Simulation summary

a learned potential, on slabs that it relaxed and DFT didn't predicts that NaB4P5 (space group P-4m2, No. 115) has an average surface energy of the equilibrium crystal shape from slabs relaxed with a machine-learned potential rather than DFT of 0.89 J/m^2, a Wulff area fraction of the main facet family from slabs relaxed with a machine-learning potential but not with DFT of 64 %, an equilibrium crystal shape (ECS) flatness (slabs relaxed by ML potential, not DFT) of 3.5, an elongation of the equilibrium crystal shape from slabs relaxed with a machine-learned potential rather than DFT of 1 and a sphericity of the equilibrium crystal shape from slabs relaxed with a machine-learning potential rather than DFT of 0.71.